crystal	space group	case	functional	remark	result
Ca5Ga	P4/mmm	-	DFT (r2SCAN)	doubtful: it includes the strain energy of another functional's geometry	formation enthalpy -0.16 eV per atom
scandium niobate (1 1 0) surface	C2/m, no. 12	film 11.1 angstroms in thickness	hybrid DFT (HSE06)	-	average nearest-neighbor distance 1.900 angstrom; slab thickness between the outermost nuclei 10.15 angstrom; minimum nearest-neighbour distance 1.796 angstrom
Rb2Cd2OS2	P-1, no. 2	-	hybrid DFT (HSE06)	-	lattice constant a 13.09 angstrom; b 4.182 angstrom; lattice parameter c 7.744 angstrom; density 4.379 g/cm³; average nearest-neighbor distance 2.490 angstrom; average distance between S and its 3 nearest neighbours 2.610 angstrom
Ca2Pd2Cu	Immm, no. 71	-	hybrid DFT (HSE06)	-	density of electronic states g(E) within roughly 0.4 eV on either side of the Fermi level 0.279 states/eV per atom
strontium peroxide (0 1 0) surface	C2/c, no. 15	film 5.7 angstroms in thickness	hybrid DFT (HSE06)	-	ionisation energy 3.52 eV
IST (1 0 0) surface	Immm, no. 71	film 4.3 angstroms in thickness	SCAN+rVV10	doubtful: it includes the strain energy of another functional's geometry	surface energy per unit area 0.42 J m⁻²
tantalum(V) oxide	Cmcm, no. 63	neutral oxygen vacancy (V(O)) (site 2 of 3), 42-atom host supercell, O-rich regime	DFT (r2SCAN)	-	E_f 5.87 eV
Lu5Ge3O	P63/mcm, no. 193	-	DFT (r2SCAN)	-	lattice constant a 8.196 angstrom; lattice parameter c 6.067 angstrom
HfPdIn	P31m	-	HSE03	-	density of electronic states g(E) within roughly 0.4 eV on either side of the Fermi level 0.365 states/eV per atom
PbSnSe2	P4/nmm	(100) surface, 4.4 Å film	rev-vdW-DF2	-	ionisation energy 4.75 eV
Ca2HfPt4Ga3	P-4m2, no. 115	neutral platinum vacancy (V(Pt)) (site 2 of 3), simulation box of 30 atoms	HISS	-	density of electronic states g(E) within roughly 0.4 eV on either side of the Fermi level 0.406 states/eV per atom
TaNb4Ga3 (1 0 1) surface	I4/mcm, no. 140	film 4.5 angstroms in thickness	DFT (r2SCAN)	-	surface energy per unit area 2.13 J m⁻²